DFT results

epsilon-AuSn2, (100) surface plane, Sn-terminated, with Sn and Au beneath
functional: DFT (r2SCAN)
γ_surf: 0.7 J m⁻²

NbO(AsO4) (space group P4/n, no. 85), Ni(Nb)
functional: r2SCAN with HSE06 band edges
remark: further charges may be stable
(1+/2+) CTL above the VBM: 1.00 eV
(1+/2+) CTL below the CBM: 3.83 eV
(0/1+) CTL above the VBM: 1.33 eV
(0/1+) CTL below the CBM: 3.50 eV
(1−/0) CTL above the VBM: 2.00 eV
(1−/0) CTL below the CBM: 2.84 eV

Ag3CrF7 (space group Cm, no. 8)
functional: DFT (r2SCAN)
ΔEf: -1.9 eV/atom

Ga3AlO6 (space group P-1, no. 2), Ga(i)
functional: r2SCAN with HSE06 band edges
number of singly occupied orbitals in the +3 charge state: 0.00
number of singly occupied orbitals in the +2 charge state: 1
number of singly occupied orbitals in the +1 charge state: 0.00

PdGeO4 (space group C2/m), Ge vacancy, in equilibrium with the phases into which the crystal would decompose
functional: r2SCAN+rVV10 with HSE06 band edges
defect formation energy at the valence band maximum (q = -4): 15.32 eV

La3Pd5Si (space group Imma, no. 74), (010) surface plane, LaPdSi-terminated, with 2 Pd beneath and, on the other side, terminated by 2 Pd, with La beneath
functional: DFT (r2SCAN)
γ_avg: 1.19 J m⁻²
average tensile surface stress (τ11 + τ22)/2: 1.3 N/m

PbSe (space group Pm-3m), (110) surface, ending in PbSe over PbSe
functional: r2SCAN+rVV10
isotropic part of the surface stress tensor (positive for tension): 0.5 N/m

ZnRh2Se4 (space group Fd-3m, no. 227), Al(Zn)
functional: r2SCAN with HSE06 band edges
zero-phonon line for hole capture in charge state 0: 1.11 eV
relaxation energy for hole capture in charge state 0: 0.04 eV
PL peak position for radiative hole capture by the 0 charge state: 1.07 eV
full width at half maximum of the emission band at room temperature for hole capture at charge 0: 0.11 eV